Computed values

At the DFT-PBEsol level, a two-dimensional crystal of ordered In<sub>0.25</sub>Ga<sub>0.75</sub>S shows a calculated band gap of 2.2 eV.
At the DFT-r2SCAN level, monoclinic ordered Mg<sub>0.75</sub>Zn<sub>0.25</sub>Se<sub>0.5</sub>S<sub>0.5</sub> (Cm) shows a volume of 24 Å³/atom.
At the DFT-PBEsol level, the (001) face of monoclinic Co<sub>3</sub>Se<sub>4</sub> (slab thickness = 15.8 Å) shows a mean distance to the nearest neighbour of 2.299 Å, a distance between the film's outermost nuclei of 15.13 Å and a shortest distance between two atoms of 2.218 Å.
At the DFT-PBEsol level, InGaN2 (Pmc21) shows a volume of 13 Å³/atom.
At the optB88-vdW level, the (001) face of orthorhombic FeB (Pnma) (slab thickness = 7.9 Å) shows a density of states within about 0.2 eV of the Fermi level of 0.643 states/eV per atom, a spin polarisation near the Fermi level of -43.19 % and a largest spin moment on one atom of 1.814 μB.
According to DFT-PBEsol, a neutral Ge vacancy in SiGe (Imm2) (under -1% of biaxial strain in the (001) plane ({100} on the underlying tetragonal axes), 32-atom cell) has a mean outward shift of the defect site's first shell of neighbours of -0.306 Å and a largest shift of a host atom of 0.481 Å.
At the DFT-PBE level, the (010) face of orthorhombic TiIrO<sub>4</sub> (Cmmm) (slab thickness = 6.5 Å) shows a work function of 6.1 eV.
At the DFT-PBEsol level, a neutral Ga-on-Sb antisite (site 5 of 5) in InGa4Sb5 (Cm) (30-atom cell, from the pure elements) shows a formation energy of 1.0 eV.
At the DFT-PBEsol level, neutral V<sub>P</sub> in zinc-blende InP (F-43m) (32-atom host supercell) (remark: doubtful) shows a net spin moment of the cell of 0.309 μB and a largest spin moment on one atom of 0.013 μB.
At the PET-OMAD-S (machine-learned potential) level, MoB4 (Immm) shows a shear modulus (Hill average) of 224.1 GPa and a Young's modulus (Hill average) of 527.5 GPa.
At the HSE06@PBE level, the (010) face of monoclinic GaAlS<sub>3</sub> (Cm) (slab thickness = 7.2 Å) shows a calculated smallest direct gap of 2.462 eV.
According to DFT-PBEsol, the (110) face of tetragonal NbTe<sub>4</sub> (P4/mcc) (slab thickness = 13.8 Å) has a work function of 4.0 eV.